extra oxygen atom in an interstitial position near the SiO2/SiC(11-20) boundary (4H polytype), on the a-SiO2 side, 0.8 Å from interface 1, bonds to Si: 2 at charge +1, 2 at charge -2 / r2SCAN (remark: one site in one model; one charge is only metastable; its rebonding leaves an atom further out short of a bond; the defect moves or rebonds away from this site; its depth differs with its charge; the same calculation in HSE06 missed its lab check) / defect level (0/-1) above E_V of 4H-SiC: -0.01 eV